formula  system  theory  density of states within about 0.4 eV of the Fermi energy [states/eV per atom]
rhombohedral CaC$_{6}$  substitutional lanthanum impurity at the calcium site (LaCa), 1 in 8  DFT-r2SCAN  0.196